Compound; System; Method; Remark; Result
amorphous In-Ga-Zn-O (In:Ga:Zn = 2:1:2); "O atom (of a hydroxyl; neighbours Ga at 2.00 Å (which has 5 O), In at 2.22 Å (6 O), In at 2.26 Å (5 O); H at 0.983 Å; 0.98 Å from the defect) at interstitial H (charge -1; as a hydroxyl; nearest metals Ga at 2.3 Å, In at 2.4 Å, Zn at 2.7 Å, In at 2.7 Å and Zn at 2.8 Å)"; LAK on r²SCAN geometries; "such values missed their lab check; a learned potential made the glass; it may ionize in a larger cell; metals trap two of the electrons, and in HSE06 such forms are almost never as stable as charge +1"; "¹⁷O QCC (C_Q) -5.48 MHz; η (EFG) 0.19"
amorphous InGaZnO4; O atom (bonded to 1 In, 1 Ga and 2 Zn at 1.97 to 2.16 Å), defect-free, quenched sample 2; LAK on r²SCAN geometries; "such values missed their lab check; a learned potential made the glass"; ¹⁷O QCC (C_Q) 2.52 MHz
a-InZnO (In:Zn = 1:3); "O atom (bonded to 1 In and 3 Zn; 3.84 Å from the defect) at interstitial H (charge -1; as a hydroxyl; nearest metals Zn at 2.2 Å, Zn at 2.4 Å, Zn at 2.4 Å, Zn at 2.4 Å and Zn at 2.4 Å)"; LAK on r²SCAN geometries; "such values missed their lab check; a learned potential made the glass; it may ionize in a larger cell; metals trap two of the electrons, and in HSE06 such forms are almost never as stable as charge +1"; ¹⁷O QCC (C_Q) -1.94 MHz
am-Ga2O3; "O atom (bonded to 3 Ga; 2.64 Å from the defect) at an O vacancy holding one H (charge +1; as H on metal; the missing O was bonded to 3 Ga; nearest metals Ga at 1.7 Å, Ga at 2.5 Å, Ga at 2.6 Å, Ga at 3.6 Å and Ga at 3.6 Å)"; HSE06 on r²SCAN geometries; "such values missed their lab check; a learned potential made the glass; includes a lasting rearrangement of the glass"; ¹⁷O QCC (C_Q) 6.52 MHz
am-In2O3; O atom (bonded to 4 In at 2.12 to 2.52 Å), quenched sample no. 4, free of defects; r²SCAN with semicore states; "such values missed their lab check; a learned potential made the glass"; ¹⁷O QCC (C_Q) -3.57 MHz
a-InZnO (In:Zn = 2:1); "O atom (bonded to 1 In and 2 Zn; to 2 In and 2 Zn without the defect; 3.34 Å from the defect) at an O vacancy (charge +2; the missing O was bonded to 3 In; nearest metals In at 2.2 Å, In at 2.4 Å, In at 2.6 Å, In at 3.2 Å and Zn at 3.3 Å)"; DFT (r2SCAN); "such values missed their lab check; a learned potential made the glass"; "¹⁷O QCC (C_Q) 4.27 MHz; η (EFG) 0.54"
amorphous In-Ga-Zn oxide (In:Ga:Zn = 2:1:1); "O atom (bonded to 2 In, 1 Ga and 1 Zn; 3.17 Å from the defect) at an O vacancy (charge 0; the missing O was bonded to 3 In and 1 Ga; nearest metals In at 1.5 Å, In at 1.9 Å, Ga at 2.4 Å, In at 2.8 Å and Zn at 3.2 Å)"; DFT (r2SCAN); "such values missed their lab check; a learned potential made the glass; includes a lasting rearrangement of the glass"; "¹⁷O QCC (C_Q) 3.65 MHz; η (EFG) 0.77"
amorphous In-Ga-Zn oxide (In:Ga:Zn = 3:1:1); "O atom (bonded to 4 In; 3.18 Å from the defect) at an O vacancy (charge 0; the missing O was bonded to 3 In; nearest metals In at 1.7 Å, In at 1.8 Å, In at 2.2 Å, In at 3.2 Å and Ga at 3.6 Å)"; LAK on r²SCAN geometries; "such values missed their lab check; a learned potential made the glass"; ¹⁷O QCC (C_Q) 1.65 MHz
amorphous In-Ga-Zn-O (In:Ga:Zn = 2:2:1); "O atom (bonded to 3 Ga; 3.49 Å from the defect) at interstitial H (charge -1; as H on metal; nearest metals In at 1.8 Å, In at 2.0 Å, Ga at 2.8 Å, In at 3.1 Å and Zn at 3.2 Å)"; LAK on r²SCAN geometries; "such values missed their lab check; a learned potential made the glass; usually not the lowest form at this charge"; ¹⁷O QCC (C_Q) 5.64 MHz
amorphous In-Ga oxide (In:Ga = 3:1); O atom (bonded to 2 In and 1 Ga at 1.87 to 2.12 Å) (the higher in coupling of 2 such), defect-free, quenched sample 1; HSE06 on r²SCAN geometries; "such values missed their lab check; a learned potential made the glass"; ¹⁷O QCC (C_Q) 5.81 MHz
a-InZnO (In:Zn = 1:5); O atom (bonded to 4 Zn at 1.92 to 2.06 Å) (the higher in coupling of 2 such), quenched sample no. 1, free of defects; LAK on r²SCAN geometries; "such values missed their lab check; a learned potential made the glass"; ¹⁷O QCC (C_Q) 1.42 MHz
amorphous In-Ga-Zn-O (In:Ga:Zn = 1:3:2); "O atom (bonded to 3 Ga; 3.89 Å from the defect) at interstitial H (charge -1; as H on metal; nearest metals Zn at 1.7 Å, Zn at 1.7 Å, Ga at 2.8 Å, Ga at 3.0 Å and Ga at 3.4 Å)"; DFT (r2SCAN); "such values missed their lab check; a learned potential made the glass; usually not the lowest form at this charge"; "¹⁷O QCC (C_Q) 5.61 MHz; η (EFG) 0.33"
amorphous In-Ga-Zn-O (In:Ga:Zn = 3:2:1); "O atom (bonded to 3 In and 1 Ga; 3.27 Å from the defect) at interstitial H (charge -1; as H on metal; nearest metals Ga at 1.6 Å, In at 2.5 Å, In at 2.7 Å, Ga at 3.2 Å and Ga at 3.3 Å)"; LAK on r²SCAN geometries; "such values missed their lab check; a learned potential made the glass; usually not the lowest form at this charge; includes a lasting rearrangement of the glass; the sign means little, as η is near 1"; ¹⁷O QCC (C_Q) -1.91 MHz
amorphous In-Ga-Zn-O (In:Ga:Zn = 3:1:2); O atom (bonded to 3 In and 1 Zn at 1.93 to 2.36 Å), quenched sample no. 7, free of defects; DFT (r2SCAN); "such values missed their lab check; a learned potential made the glass"; "¹⁷O QCC (C_Q) 3.33 MHz; η (EFG) 0.56"
amorphous In-Ga-Zn-O (In:Ga:Zn = 4:2:3); "O atom (bonded to 2 In, 1 Ga and 1 Zn; 3.44 Å from the defect) at an O vacancy holding one H (charge +1; as H on metal; the missing O was bonded to 1 In, 1 Ga and 2 Zn; nearest metals Zn at 1.8 Å, Zn at 2.1 Å, In at 2.5 Å, Ga at 2.9 Å and Zn at 3.4 Å)"; DFT (r2SCAN); "such values missed their lab check; a learned potential made the glass"; "¹⁷O QCC (C_Q) -2.98 MHz; η (EFG) 0.42"
a-GaZnO (Ga:Zn = 1:5); O atom (bonded to 1 Ga and 3 Zn at 1.91 to 2.05 Å), quenched sample no. 1, free of defects; r²SCAN with semicore states; "such values missed their lab check; a learned potential made the glass"; ¹⁷O QCC (C_Q) 3.06 MHz
amorphous In-Zn oxide (In:Zn = 5:1); "O atom (bonded to 2 In and 2 Zn; 2.74 Å from the defect) at an O vacancy (charge +2; the missing O was bonded to 4 In and 1 Zn; nearest metals Zn at 2.2 Å, In at 2.5 Å, In at 2.6 Å, In at 2.7 Å and In at 2.8 Å)"; HSE06 on r²SCAN geometries; "such values missed their lab check; a learned potential made the glass"; ¹⁷O QCC (C_Q) -2.84 MHz
amorphous In-Ga-Zn-O (In:Ga:Zn = 4:1:1); "O atom (bonded to 3 In and 1 Zn; 3.21 Å from the defect) at interstitial H (charge -1; as a hydroxyl; nearest metals Ga at 2.5 Å, In at 2.6 Å, In at 2.7 Å, Ga at 2.8 Å and In at 3.1 Å)"; LAK on r²SCAN geometries; "such values missed their lab check; a learned potential made the glass; metals trap two of the electrons, and in HSE06 such forms are almost never as stable as charge +1; includes a lasting rearrangement of the glass"; ¹⁷O QCC (C_Q) 1.83 MHz
a-GaZnO (Ga:Zn = 1:1); "O atom (bonded to 2 Ga and 1 Zn; 3.25 Å from the defect) at an O vacancy (charge 0; the missing O was bonded to 1 Ga and 3 Zn; nearest metals Ga at 1.6 Å, Zn at 1.8 Å, Zn at 2.5 Å, Zn at 2.7 Å and Ga at 3.6 Å)"; HSE06 on r²SCAN geometries; "such values missed their lab check; a learned potential made the glass; the sign means little, as η is near 1"; ¹⁷O QCC (C_Q) -4.73 MHz
a-InGaO (In:Ga = 1:1); "O atom (of a hydroxyl; neighbours In at 2.18 Å (which has 6 O), In at 2.19 Å (6 O); H at 0.981 Å; 0.98 Å from the defect) at interstitial H (charge +1; as a hydroxyl; nearest metals In at 2.7 Å, In at 2.7 Å, In at 2.7 Å, Ga at 3.0 Å and In at 3.3 Å)"; DFT (r2SCAN); "such values missed their lab check; a learned potential made the glass"; "¹⁷O QCC (C_Q) -4.97 MHz; η (EFG) 0.68"
amorphous In-Ga-Zn-O (In:Ga:Zn = 1:4:1); "O atom (bonded to 2 In and 2 Ga; 2.46 Å from the defect) at an O vacancy holding two H (charge +2; as one H on metal and a hydroxyl; the missing O was bonded to 1 In and 2 Ga; nearest metals Ga at 1.6 Å, Ga at 2.0 Å, In at 2.6 Å, Ga at 3.2 Å and Ga at 3.3 Å)"; DFT (r2SCAN); "such values missed their lab check; a learned potential made the glass; the sign means little, as η is near 1"; "¹⁷O QCC (C_Q) -1.63 MHz; η (EFG) 0.91"
amorphous In-Ga-Zn-O (In:Ga:Zn = 1:2:1); "O atom (bonded to 2 Ga and 1 Zn; 2.68 Å from the defect) at an O vacancy (charge 0; the missing O was bonded to 1 In and 2 Ga; nearest metals Ga at 1.4 Å, In at 1.7 Å, Ga at 2.9 Å, Zn at 3.3 Å and Ga at 3.4 Å)"; LAK on r²SCAN geometries; "such values missed their lab check; a learned potential made the glass"; ¹⁷O QCC (C_Q) 4.25 MHz
amorphous In-Ga-Zn-O (In:Ga:Zn = 1:3:6); "O atom (bonded to 1 In, 1 Ga and 2 Zn; 3.65 Å from the defect) at interstitial H (charge +1; as a hydroxyl; nearest metals Zn at 2.5 Å, Zn at 2.5 Å, Zn at 2.5 Å, In at 2.6 Å and Zn at 3.1 Å)"; DFT (r2SCAN); "such values missed their lab check; a learned potential made the glass; the sign means little, as η is near 1"; "¹⁷O QCC (C_Q) -1.93 MHz; η (EFG) 0.94"
amorphous In-Ga-Zn-O (In:Ga:Zn = 2:3:1); "O atom (bonded to 1 In and 2 Ga; 2.94 Å from the defect) at an O vacancy (charge 0; the missing O was bonded to 1 In and 2 Ga; nearest metals Ga at 1.5 Å, Ga at 1.5 Å, In at 2.3 Å, Ga at 2.7 Å and Ga at 3.5 Å)"; DFT (r2SCAN); "such values missed their lab check; a learned potential made the glass"; "¹⁷O QCC (C_Q) 4.41 MHz; η (EFG) 0.49"